Calculations on Al₃Zr (P6₃/mmc) (partner: Mg(0001)) with r2SCAN+rVV10 yield a work of adhesion to Mg(0001) by r2SCAN+rVV10 of 1.70 J/m².

Calculations on In₂Sc₆O (Fm3̄m) with r2SCAN+rVV10 yield a work of adhesion to Mg(0001) by r2SCAN+rVV10 of 1.93 J/m² and a wetting ratio with Mg(0001) by r2SCAN+rVV10 of 1.36.

With r2SCAN+rVV10, we obtain for Ni₂CoY₄KC₉ (Pmn2₁) (partner: Mg(0001)) a work of adhesion to Mg(0001) by r2SCAN+rVV10 of 0.41 J/m², a wetting ratio with Mg(0001) by r2SCAN+rVV10 of 0.29 and an energy of the interface with Mg(0001) by r2SCAN+rVV10 of 0.66 J/m².

Calculations on PaLiN₂ (I4₁/amd) (partner: Mg(0001)) with r2SCAN+rVV10 yield a work of adhesion to Mg(0001) by r2SCAN+rVV10 of 0.89 J/m², a wetting ratio with Mg(0001) by r2SCAN+rVV10 of 0.63 and an energy of the interface with Mg(0001) by r2SCAN+rVV10 of 0.98 J/m².